DFT results

| crystal | case | theory | interatomic Nb-Cl distance in the activated complex (bond made by the reaction) [Å] | Nb–Cl separation at the saddle point (shortest of 3 bonds broken in the reaction) [Å] | length of the longest of 3 scissile Nb-Cl bonds in the transition-state geometry [Å] | ω<sub>imag</sub> at the TS, lower bound on its absolute value [1/cm] |
|---|---|---|---|---|---|---|
| Nb(110) with 4.9 Cl per nm² on its terrace | etch step *NbCl3 + *Cl → NbCl4(g) (the Nb is an adatom, and takes Cl from the terrace), 1.23 nm² cell | r2SCAN+rVV10 | 2.94 | 2.52 | 4.33 | 119 |